TiMo2Co in Imm2 by PBEsol => magnetic moment per atom 0.29 μ_B/atom